First-principles data

With r2SCAN+rVV10, we obtain for KCmGeS4 in P21 a volume of 25 Å³/atom.
With r2SCAN, we obtain for PmCeNa2S4 in P2/m a site moments without the 4f moments of Pm (Ce) of 0.99 μB.
Calculations on Sn2Ti6P in P-62m with r2SCAN yield an interband ε2 (3 eV) of 15 and an interband ε2 (5 eV) of 11.
With r2SCAN, we obtain for Al2In2IrCa in Pmma a plasma frequency of 3.64 eV, a rms Fermi velocity of 7.28 ×10⁵ m/s, a resistivity times mean free path of 28.3 ×10⁻¹⁶ Ω m², a lowest plasma frequency of 2.88 eV, a highest plasma frequency of 4.48 eV and a resistivity times mean free path along best axis of 19.1 ×10⁻¹⁶ Ω m².